Simulation summary

crystal; symmetry; system; theory; remark; result
4H-silicon carbide; No. 186; Ni interstitial migration, path: the lowest for long-range travel within one plane, charge 0; r²SCAN; not checked against measurements; "energy barrier to migration with the cell volume changed hydrostatically by -1.5% 1.906 eV; energy barrier to migration with the cell volume changed hydrostatically by +1.5% 1.694 eV; diffusion barrier at -2% equibiaxial strain in the (001) plane 1.900 eV; activation energy for migration in the most favorable orientation, uniaxially stressed along [100] to -1% strain 1.792 eV; activation energy for migration in the most favorable orientation, uniaxially stressed along [100] to +1% strain 1.734 eV"
CuAl2 (copper dialuminide); No. 140; substitutional-interstitial Ti-O pair (Ti on the Al site), θ phase structure, 96-site supercell, 3.68 Å apart, sharing 1 host neighbour, O beside 4 Al; r²SCAN; -; "relaxation volume difference ΔΩ_rel (pair minus sum of isolated defects) 1.3 Å3; largest displacement among the host lattice atoms 0.58 Å; net Bader charge of titanium 1.09 e; minimum Ti-Al distance 2.66 Å; off-centre shift of titanium relative to its lattice site 0.61 Å; net Bader charge of oxygen -1.83 e"